DFT results

tetragonal GeO2, H at an interstitial site by HSE -> r_min(H–O), charge state q = +1 1.00 Å